DFT results

Rb$_{2}$H(BH$_{4}$) [Imm2, no. 44] / DFT (r2SCAN) / hole mass (along c): 4.9 m_e / hole mass (along b): 6.3 m_e / hole mass (along a): 7.3 m_e
CaZrN$_{2}$ [R$\bar{3}$m, no. 166] / DFT (r2SCAN) / hole mass (in the ab plane): 0.43 m_e / hole mass (along c): 0.97 m_e
RbNa$_{2}$AcCl$_{6}$ [R3, no. 146] / r2SCAN+rVV10 / hole mass (in the ab plane): 9.3 m_e / hole mass (along c): 22 m_e
FrNaSO$_{4}$ [P2$_{1}$/m, no. 11] / DFT (r2SCAN) / hole mass (along b): 5.6 m_e / hole mass (at 15° from c): 21 m_e